[Fe(C<sub>6</sub>H<sub>6</sub>O<sub>7</sub>)(H<sub>2</sub>O)<sub>3</sub>] species in an aqueous medium, octahedral, quintet, ligand bound by 1 alcohol OH and 2 carboxyl O, protonated at carboxyl O and coordinated alcohol O; ligand, in any protonation state: citrate by B3LYP-D4/C-PCM with no outer waters -> shortest bond length from Fe to the ligand's carboxyl O 2.023 Å, longest bond length from Fe to the ligand's carboxyl O 2.136 Å, bond length from Fe to the ligand's alcohol OH 2.224 Å, shortest bond length from Fe to water 2.156 Å, longest bond length from Fe to water 2.168 Å